First-principles data

Within HSE06, tetragonal Fr1 Na1 S1 (space group P4/nmm, tetragonal) is found to have a calculated band gap of 3.03 eV.